Computed values

Calculations on PbCl2-type barium dichloride ((100) plane strained biaxially by -0.75%) with PBEsol yield a static dielectric constant of 10.1. As measured, unstrained BaCl2 (Pnma) has a static permittivity of 11.4 (298 K, at 60 MHz).